Formula	Space group	measured	Theory	Thermal expansion coefficient along the c axis at room temperature from a machine-learned potential [×10⁻⁶ K⁻¹]
orthorhombic CrO₂	Pbcn	CrO2 (tetragonal, P42/mnm): linear thermal expansion coefficient -14.9 10⁻⁶/K (along c, 298 K)	a learned potential, quasi-harmonic to first order, on a structure that the potential relaxed and DFT didn't	2.1
trigonal YGeSbO₆	P312	-	a learned potential, quasi-harmonic to first order, on a structure that the potential relaxed and DFT didn't	4.9
trigonal YSnSbO₆	P312	-	a learned potential, quasi-harmonic to first order, on a structure that the potential relaxed and DFT didn't	5.8
cubic Sc₈CAs₆	Fm3̄m	-	a learned potential, quasi-harmonic to first order, on a structure that the potential relaxed and DFT didn't	9.4
rock salt CoO	-	linear thermal expansion coefficient 15 10⁻⁶/K (mean)	a learned potential, quasi-harmonic to first order, on a structure that the potential relaxed and DFT didn't	10.0